formula	case	method	remark	vertical transition level relative to the a-InGaZnO4 valence band maximum, q = +2 → +1 [eV]	E_relax after vertical transition (+2 → +1) [eV]	configuration coordinate displacement ΔQ for the +2/+1 transition [amu^½ Å]
interstitial O atom in the vicinity of the a-SiO2/a-InGaZnO4 interface	1.7 Å into the amorphous InGaZnO4 from interface 2, bonded to 1 O at charge +2, bonded to 1 Ga + 1 In + 1 Zn at charge -2	HSE06	one site in one model; the glass itself may hold the carrier; not converged with the cell's size; this method missed its lab check; includes rebonding	2.59	2.24	8.4